Calculated properties

When the (0 0 1) face of Sc2GaN3 (space group I4/mmm) (13.2 Å thick film) is calculated with r2SCAN, the valence band maximum below the vacuum level is 3.57 eV.
When the (0001) face of yttrium oxide (Y2O3) (space group R-3c) (5.1 Å thick film) is calculated with r2SCAN, the valence band maximum below the vacuum level is 3.51 eV.
When the neutral point defect v(Se) in a sheet of Al4TeSeS2 (32-atom supercell) is calculated with PBEsol (remark: doubtful), the valence band maximum below the vacuum level is 5.27 eV.
When the neutral point defect Te(Se) (next to 1 Bi and 2 Sb) in a sheet of Bi2Sb2Se3Te3 (20-atom supercell) is calculated with HSE06@PBE (remark: doubtful), the valence band maximum below the vacuum level is 5.70 eV.
We ran LDA on an atomically thin sheet of ZrSnS4 (space group P2/m) (thickness of 2 layers) and found that its valence band maximum below the vacuum level is 6.71 eV.
When an atomically thin sheet of Sb2Se2Te (space group R-3m) (thickness of 3 layers) is calculated with r2SCAN+D3(BJ), the valence band maximum below the vacuum level is 5.08 eV.
We ran LDA on the (11-20) face of PbSnSSe (space group R3m) (8.5 Å thick film) and found that its valence band maximum below the vacuum level is 4.68 eV.
When the (0001) face of GaInO3 (space group R-3) (14.1 Å thick film) is calculated with PBE+D4, the valence band maximum below the vacuum level is 6.14 eV.
When the (1 0 0) face of Cd2HgSSe2 (space group Imm2) (6.4 Å thick film) is calculated with PBE+D3(BJ), the valence band maximum below the vacuum level is 5.51 eV.
When the (0 1 0) face of SnSiO4 (space group P21212) (4.9 Å thick film) is calculated with PBEsol, the valence band maximum below the vacuum level is 8.13 eV.
We ran rSCAN on the (0 0 1) face of B1 zinc oxide (6.4 Å thick film) and found that its valence band maximum below the vacuum level is 5.30 eV. In experiments on ZnO (P63mc), the ionisation energy is 8 eV (approximate).
When the (100) surface of HfO2 (space group P42/nmc) (9.0 Å film) is calculated with revTPSS, the valence band maximum below the vacuum level is 5.00 eV.